Crystal, System, Functional, Remark, Result
Ca + Sn system (two neutral atoms in free space), "lowest electronic state found, relative to the separate atoms", scalar-relativistic MP2, not checked against measurements, interaction energy ΔE_int at 2.2 Å 2.012 eV; interaction energy ΔE_int at 2.4 Å 0.297 eV; interaction energy ΔE_int at 2.6 Å -0.588 eV
an isolated pair of neutral Na and Ar atoms, "lowest electronic state found, relative to the separate atoms", scalar-relativistic LDA, not checked against measurements, interaction energy ΔE_int at 1.5 Å 9.582 eV; interaction energy ΔE_int at 1.6 Å 6.458 eV; interaction energy ΔE_int at 1.8 Å 2.887 eV; interaction energy ΔE_int at 2 Å 1.280 eV; interaction energy ΔE_int at 2.2 Å 0.570 eV; interaction energy ΔE_int at 2.4 Å 0.257 eV
an isolated pair of neutral Si and Sb atoms, "lowest electronic state found, relative to the separate atoms", scalar-relativistic ωB97M-V, not checked against measurements, interaction energy ΔE_int at 2.2 Å -2.585 eV
B + Sc system (two neutral atoms in free space), "lowest electronic state found, relative to the separate atoms", scalar-relativistic ωB97M-V, not checked against measurements, interaction energy ΔE_int at 0.8 Å 60.15 eV; interaction energy ΔE_int at 0.9 Å 34.57 eV; interaction energy ΔE_int at 1 Å 20.04 eV; interaction energy ΔE_int at 1.1 Å 11.89 eV; interaction energy ΔE_int at 1.2 Å 7.243 eV; interaction energy ΔE_int at 1.3 Å 4.423 eV
an isolated pair of neutral V and Rb atoms, "lowest electronic state found, relative to the separate atoms", scalar-relativistic LDA, not checked against measurements, interaction energy ΔE_int at 0.25 Å 8956.1 eV; interaction energy ΔE_int at 0.3 Å 5887.9 eV; interaction energy ΔE_int at 0.35 Å 4056.8 eV; interaction energy ΔE_int at 0.4 Å 2770.7 eV; interaction energy ΔE_int at 0.45 Å 1957.3 eV; interaction energy ΔE_int at 0.5 Å 1431.1 eV
an isolated pair of neutral Ge and In atoms, "lowest electronic state found, relative to the separate atoms", scalar-relativistic Hartree-Fock, not checked against measurements, interaction energy ΔE_int at 0.8 Å 463.9 eV; interaction energy ΔE_int at 0.9 Å 290.0 eV; interaction energy ΔE_int at 1 Å 179.2 eV; interaction energy ΔE_int at 1.1 Å 112.1 eV; interaction energy ΔE_int at 1.2 Å 71.43 eV; interaction energy ΔE_int at 1.3 Å 46.45 eV
Li + N system (two neutral atoms in free space), "lowest electronic state found, relative to the separate atoms", scalar-relativistic ωB97M-V, not checked against measurements, interaction energy ΔE_int at 0.05 Å 4502.4 eV; interaction energy ΔE_int at 0.07 Å 2905.1 eV; interaction energy ΔE_int at 0.1 Å 1772.6 eV; interaction energy ΔE_int at 0.125 Å 1274.4 eV; interaction energy ΔE_int at 0.15 Å 955.8 eV; interaction energy ΔE_int at 0.2 Å 577.2 eV
Ne + In system (two neutral atoms in free space), "lowest electronic state found, relative to the separate atoms", scalar-relativistic Hartree-Fock, not checked against measurements, interaction energy ΔE_int at 1.8 Å 3.119 eV; interaction energy ΔE_int at 2 Å 1.614 eV; interaction energy ΔE_int at 2.2 Å 0.883 eV; interaction energy ΔE_int at 2.4 Å 0.498 eV; interaction energy ΔE_int at 2.6 Å 0.284 eV; interaction energy ΔE_int at 2.8 Å 0.162 eV
H + Fe system (two neutral atoms in free space), "lowest electronic state found, relative to the separate atoms", scalar-relativistic r²SCAN, not checked against measurements, interaction energy ΔE_int at 0.25 Å 394.2 eV; interaction energy ΔE_int at 0.3 Å 259.2 eV; interaction energy ΔE_int at 0.35 Å 174.8 eV; interaction energy ΔE_int at 0.4 Å 120.8 eV; interaction energy ΔE_int at 0.45 Å 85.37 eV; interaction energy ΔE_int at 0.5 Å 61.60 eV
Al + Ir system (two neutral atoms in free space), "lowest electronic state found, relative to the separate atoms", scalar-relativistic r²SCAN, "not checked against measurements; lacks spin-orbit coupling, which matters here", interaction energy ΔE_int at 1.5 Å 8.747 eV; interaction energy ΔE_int at 1.6 Å 3.984 eV; interaction energy ΔE_int at 1.8 Å -1.353 eV; interaction energy ΔE_int at 2 Å -3.316 eV
isolated Sb⁰–Sb⁰ atom pair, "lowest electronic state found, relative to the separate atoms", scalar-relativistic Hartree-Fock, not checked against measurements, interaction energy ΔE_int at 2.4 Å -0.148 eV
Be + Ta system (two neutral atoms in free space), "lowest electronic state found, relative to the separate atoms", scalar-relativistic r²SCAN, not checked against measurements, interaction energy ΔE_int at 0.45 Å 640.9 eV; interaction energy ΔE_int at 0.5 Å 467.2 eV; interaction energy ΔE_int at 0.6 Å 263.4 eV
Lu + Ir system (two neutral atoms in free space), "lowest electronic state found, relative to the separate atoms", scalar-relativistic MP2, "not checked against measurements; lacks spin-orbit coupling, which matters here; less sure, as one determinant describes the pair poorly; far from CCSD(T), as second order isn't enough", interaction energy ΔE_int at 1.5 Å 15.34 eV
He + Xe system (two neutral atoms in free space), "lowest electronic state found, relative to the separate atoms", scalar-relativistic PBE0, the same calculation in r2SCAN missed its lab check on noble gases' repulsion below 80 eV, interaction energy ΔE_int at 1.4 Å 9.979 eV; interaction energy ΔE_int at 1.5 Å 7.464 eV; interaction energy ΔE_int at 1.6 Å 5.555 eV; interaction energy ΔE_int at 1.8 Å 3.018 eV; interaction energy ΔE_int at 2 Å 1.598 eV; interaction energy ΔE_int at 2.2 Å 0.826 eV
an isolated pair of neutral Pt and Pb atoms, "lowest electronic state found, relative to the separate atoms", scalar-relativistic LDA, not checked against measurements, interaction energy ΔE_int at 0.45 Å 8271.8 eV; interaction energy ΔE_int at 0.5 Å 5753.6 eV; interaction energy ΔE_int at 0.6 Å 3022.0 eV; interaction energy ΔE_int at 0.7 Å 1704.9 eV; interaction energy ΔE_int at 0.8 Å 1002.5 eV; interaction energy ΔE_int at 0.9 Å 609.9 eV
F + Pt system (two neutral atoms in free space), "lowest electronic state found, relative to the separate atoms", scalar-relativistic MP2, not checked against measurements, interaction energy ΔE_int at 0.6 Å 566.7 eV; interaction energy ΔE_int at 0.7 Å 318.3 eV